- SrPt2SiGe (space group I4mm): GGA-PBEsol V/N 18.9 Å3/atom